Computed values

CoTi2 [I4/mmm], -1.2% uniaxial strain along [110] by LDA -> N(E) within ~0.2 eV of EF 0.940 states/eV per atom, Fermi velocity averaged over the Fermi surface 2.585 10⁵ m/s, largest local magnetic moment (spin contribution) 0.000 Bohr magnetons
HfPtAu7 [Imm2] by PBEsol -> N(E) within ~0.2 eV of EF 0.492 states/eV per atom, arithmetic mean of the Voigt and Reuss shear moduli 24.65 GPa, isotropic Young's modulus in the Voigt–Reuss–Hill (VRH) scheme 70.66 GPa, Hill-averaged Poisson ratio 0.433, aggregate compressional wave velocity VP 3.326 km s⁻¹, transverse sound velocity vt of the polycrystalline aggregate 1.142 km s⁻¹